Computed values

According to PBEsol (partly with r2SCAN force constants) + T-matrix and Boltzmann transport, the Ta_Ga defect in GaAs (charge +2, no free-carrier scattering, 1e20 defects/cm³) (remark: the same calculation in r2SCAN missed its lab check on dopants that give free carriers; from a small supercell, whose images affect the defect strongly) has a mean rate of pure mass-difference scattering of phonons by defects at 0.5 THz of 0.038 ns⁻¹, a mean rate of pure mass-difference scattering of phonons by defects at 1 THz of 1.2 ns⁻¹, a mean rate of pure mass-difference scattering of phonons by defects at 1.5 THz of 34 ns⁻¹, a mean rate of pure mass-difference scattering of phonons by defects at 2 THz of 39 ns⁻¹, a mean rate of pure mass-difference scattering of phonons by defects at 3 THz of 21 ns⁻¹ and a mean rate of pure mass-difference scattering of phonons by defects at 4 THz of 12 ns⁻¹.

According to HSE06 (partly with r2SCAN force constants) + T-matrix and Boltzmann transport, the W_Si defect in beta-SiC (neutral, 2 unpaired electrons, 1e20 defects/cm³) (remark: the same calculation in r2SCAN missed its lab check; leaves out scattering by the defect's spin or reorientation; from a small supercell, whose images affect the defect strongly) has a mean rate of pure mass-difference scattering of phonons by defects at 2 THz of 3.2 ns⁻¹, a mean rate of pure mass-difference scattering of phonons by defects at 3 THz of 39 ns⁻¹, a mean rate of pure mass-difference scattering of phonons by defects at 4 THz of 600 ns⁻¹, a mean rate of pure mass-difference scattering of phonons by defects at 6 THz of 140 ns⁻¹, a mean rate of pure mass-difference scattering of phonons by defects at 8 THz of 67 ns⁻¹ and a mean rate of pure mass-difference scattering of phonons by defects at 12 THz of 63 ns⁻¹.